crystal  symmetry  case  method  calculated widest gap near the Fermi level [eV]  calculated gap between filled and empty levels [eV]  measured
rhombohedral AgInSe<sub>2</sub>  R-3m, #166  Mg replacing In (Mg<sub>In</sub>), 1 in 7  HSE  0.297  0.000  undoped AgInSe2 (chalcopyrite, I-42d): band gap 1.24 eV (direct)
monoclinic SrAl<sub>4</sub>O<sub>7</sub>  C2/c, #15  -  HISS  6.516  6.516  SrAl4O7 (C2/c): optical gap 5.11 eV (powder, doped with 15% Dy3+, combustion synthesis, UV absorption)
monoclinic HfO<sub>2</sub>  -  -  r2SCAN+D3(BJ)  4.608  4.608  band gap 5.8 eV (monoclinic)
alpha-WO<sub>3</sub>  P4/nmm, #129  -  SCAN  0.897  0.897  WO3 (monoclinic): band gap 2.6 eV (approximate value)